- LaP3O8 (Cm): MACE-MPA-0 (machine-learned potential) V/N 13.4 Å^3/atom